Ir₄ScY₃ (P4/mmm, No. 123); PBEsol; minimum optical phonon frequency ω_min at the Γ point (imaginary modes negative) 53.83 cm-1
Ni₆Sc₂B (Fm3̄m, No. 225); PET-OMat-S (machine-learned potential); minimum optical phonon frequency ω_min at the Γ point (imaginary modes negative) 110.9 cm-1
MnAuO3 (P21/m); PET-OMat-S (machine-learned potential) (remark: not the ground state); minimum optical phonon frequency ω_min at the Γ point (imaginary modes negative) 105.9 cm-1
Sc5Co4Ga (P4/mmm); PBEsol; minimum optical phonon frequency ω_min at the Γ point (imaginary modes negative) 62.75 cm-1
ordered Hf₀.₅Ti₀.₅Ag (P4mm, No. 99); PBEsol; minimum optical phonon frequency ω_min at the Γ point (imaginary modes negative) 122.1 cm-1
InAl2AsSb2 (Imm2); PBEsol; minimum optical phonon frequency ω_min at the Γ point (imaginary modes negative) 55.81 cm-1
Ca4AuAgN2 (Amm2); SevenNet-l3i5+D3(BJ) (machine-learned potential); minimum optical phonon frequency ω_min at the Γ point (imaginary modes negative) 37.36 cm-1
Mo₂Nb (I4/mmm, No. 139); PET-OMat-S (machine-learned potential); minimum optical phonon frequency ω_min at the Γ point (imaginary modes negative) 185.0 cm-1
Sc3Ru2IrAl3 (P-62m); PBEsol; minimum optical phonon frequency ω_min at the Γ point (imaginary modes negative) 92.84 cm-1
Rh₃Sr₂Sb₄ (Fmmm, No. 69); MACE-MPA-0 (machine-learned potential); minimum optical phonon frequency ω_min at the Γ point (imaginary modes negative) 41.15 cm-1
MoTi₂HfN₄ (P3̄m1, No. 164); PET-OMAD-S (machine-learned potential); minimum optical phonon frequency ω_min at the Γ point (imaginary modes negative) 91.83 cm-1
CoZrSi (P2₁/m, No. 11); MACE-MPA-0 (machine-learned potential); minimum optical phonon frequency ω_min at the Γ point (imaginary modes negative) 98.01 cm-1